{"formula": "Ga4AlBP6", "sg": "#156", "xc": "GW (G₀W₀@HSE06)", "theoretical band gap [eV]": 1.79}